{"formula": "free-standing La₂O₃ (101̄0) thin film of 4 cation layers (hexagonal, P-3m1)", "case": "indices based on a 3.9 × 3.9 × 6.1 Å unit cell, 2×1 supercell, coverage of 5 H₂O per 48 Å² on each side", "xc": "r2SCAN+rVV10", "remark": "this method missed its lab check; the bare film is only metastable", "mean H₂O uptake energy per molecule, relative to the adsorbate-free film (negative if downhill) [eV]": -1.663}
{"formula": "MgZnO2 (Pmc21) with Sn on 3.12% of the Mg sites (6.6×10²⁰ cm⁻³)", "case": "ordered alloy, periodic array of neutral dopants, at the undoped r2SCAN lattice, no spin-orbit coupling", "xc": "LAK on r2SCAN geometries", "remark": "not checked against measurements; the conduction band edge is ill-defined", "change in energy on doping of the lowest level arising from the conduction band edge splitting [eV]": -1.321, "spectral weight of the lowest sublevel of the split CBM [%]": 21, "doping-induced shift of the second-lowest level of the split conduction band edge [eV]": 0.275, "unfolding weight of the second CBM sublevel in order of increasing energy [%]": 77}